trigonal La3PoI7 [No. 156]; r²SCAN+rVV10; electric field gradient (EFG) V_zz at lanthanum nuclei 2.48 ×10²¹ V/m²; lanthanum electric field gradient (EFG) asymmetry parameter 0.22; La quadrupolar coupling constant C_Q (absolute value) 12.3 MHz; highest nuclear quadrupole resonance frequency of lanthanum 2.63 MHz; electric field gradient (EFG) V_zz at polonium nuclei 10.7 ×10²¹ V/m²; polonium electric field gradient (EFG) asymmetry parameter 0.00
tetragonal Rb2VOF5 [No. 107]; r²SCAN; electric field gradient (EFG) V_zz at rubidium nuclei -1.83 ×10²¹ V/m²; rubidium electric field gradient (EFG) asymmetry parameter 0.12; Rb quadrupolar coupling constant C_Q (absolute value) 5.91 MHz; highest nuclear quadrupole resonance frequency of rubidium 2.96 MHz; electric field gradient (EFG) V_zz at vanadium nuclei -9.11 ×10²¹ V/m²; vanadium electric field gradient (EFG) asymmetry parameter 0.00
MnSnO3 [C2/c]; r²SCAN+U; electric field gradient (EFG) V_zz at tin nuclei 8.55 ×10²¹ V/m²; tin electric field gradient (EFG) asymmetry parameter 0.73
orthorhombic Rb3AgS2 [No. 72]; r²SCAN+rVV10; electric field gradient (EFG) V_zz at silver nuclei -21.8 ×10²¹ V/m²; silver electric field gradient (EFG) asymmetry parameter 0.12; electric field gradient (EFG) V_zz at sulfur nuclei 8.80 ×10²¹ V/m²; sulfur electric field gradient (EFG) asymmetry parameter 0.06; S quadrupolar coupling constant C_Q (absolute value) 14.8 MHz; highest nuclear quadrupole resonance frequency of sulfur 7.39 MHz
tetragonal Ca2MgCu3Sn4 [No. 115]; r²SCAN; electric field gradient (EFG) V_zz at calcium nuclei 1.41 ×10²¹ V/m²; calcium electric field gradient (EFG) asymmetry parameter 0.15; Ca quadrupolar coupling constant C_Q (absolute value) 1.39 MHz; highest nuclear quadrupole resonance frequency of calcium 0.297 MHz; electric field gradient (EFG) V_zz at magnesium nuclei -0.55 ×10²¹ V/m²; magnesium electric field gradient (EFG) asymmetry parameter 0.00
tetragonal Ga2Al2Sn [No. 139]; r²SCAN; electric field gradient (EFG) V_zz at gallium nuclei -4.26 ×10²¹ V/m²; gallium electric field gradient (EFG) asymmetry parameter 0.00; Ga quadrupolar coupling constant C_Q (absolute value) 17.6 MHz; highest nuclear quadrupole resonance frequency of gallium 8.81 MHz; electric field gradient (EFG) V_zz at aluminum nuclei -0.07 ×10²¹ V/m²; aluminum electric field gradient (EFG) asymmetry parameter 0.00
Zr4SnC2Te [P-6m2]; r²SCAN; electric field gradient (EFG) V_zz at tin nuclei -31.9 ×10²¹ V/m²; tin electric field gradient (EFG) asymmetry parameter 0.00; electric field gradient (EFG) V_zz at carbon nuclei 0.15 ×10²¹ V/m²; carbon electric field gradient (EFG) asymmetry parameter 0.00; electric field gradient (EFG) V_zz at tellurium nuclei 11.4 ×10²¹ V/m²; tellurium electric field gradient (EFG) asymmetry parameter 0.00
monoclinic KUVO6 [No. 14]; r²SCAN; electric field gradient (EFG) V_zz at potassium nuclei -1.70 ×10²¹ V/m²; potassium electric field gradient (EFG) asymmetry parameter 0.45; K quadrupolar coupling constant C_Q (absolute value) 2.48 MHz; highest nuclear quadrupole resonance frequency of potassium 1.28 MHz; electric field gradient (EFG) V_zz at uranium nuclei 91.5 ×10²¹ V/m²; uranium electric field gradient (EFG) asymmetry parameter 0.23
trigonal Y2Pt6Ge [No. 164]; r²SCAN; electric field gradient (EFG) V_zz at yttrium nuclei 2.66 ×10²¹ V/m²; yttrium electric field gradient (EFG) asymmetry parameter 0.00; electric field gradient (EFG) V_zz at germanium nuclei -7.29 ×10²¹ V/m²; germanium electric field gradient (EFG) asymmetry parameter 0.00; Ge quadrupolar coupling constant C_Q (absolute value) 34.5 MHz; highest nuclear quadrupole resonance frequency of germanium 5.76 MHz
orthorhombic Pd3SbTe [No. 26]; r²SCAN; electric field gradient (EFG) V_zz at antimony nuclei 16.6 ×10²¹ V/m²; antimony electric field gradient (EFG) asymmetry parameter 0.17; Sb quadrupolar coupling constant C_Q (absolute value) 218 MHz; highest nuclear quadrupole resonance frequency of antimony 64.9 MHz; electric field gradient (EFG) V_zz at tellurium nuclei -12.7 ×10²¹ V/m²; tellurium electric field gradient (EFG) asymmetry parameter 0.36
orthorhombic SrCrN2 [No. 64]; r²SCAN; electric field gradient (EFG) V_zz at strontium nuclei -8.89 ×10²¹ V/m²; strontium electric field gradient (EFG) asymmetry parameter 0.39; Sr quadrupolar coupling constant C_Q (absolute value) 65.6 MHz; highest nuclear quadrupole resonance frequency of strontium 10.8 MHz; electric field gradient (EFG) V_zz at chromium nuclei 3.23 ×10²¹ V/m²; chromium electric field gradient (EFG) asymmetry parameter 0.46
trigonal Cs3NaW2O8 [No. 164]; r²SCAN; electric field gradient (EFG) V_zz at sodium nuclei -0.37 ×10²¹ V/m²; sodium electric field gradient (EFG) asymmetry parameter 0.00; Na quadrupolar coupling constant C_Q (absolute value) 0.935 MHz; highest nuclear quadrupole resonance frequency of sodium 0.468 MHz; electric field gradient (EFG) V_zz at tungsten nuclei -5.62 ×10²¹ V/m²; tungsten electric field gradient (EFG) asymmetry parameter 0.00